Q: What does r2SCAN+U give for the (001) surface of Cu$_{2}$SiO$_{4}$ (space group I4$_{1}$/amd, tetragonal)?
A: The specific surface energy is 1.27 J/m².

Task: estimate the r²SCAN result for the (13-3) surface of Ta5C3N3 (space group C2/m).
Answer: specific surface energy 1.48 J/m²

Q: What does r²SCAN give for the (110) surface of Cd$_{2}$TeO$_{5}$ (space group Cmcm, orthorhombic)?
A: The specific surface energy is 0.73 J/m².

Task: estimate the r²SCAN result for the (11$\bar{2}$4) surface of hexagonal dinickel silicide (non-spin-polarized).
Answer: specific surface energy 2.00 J/m²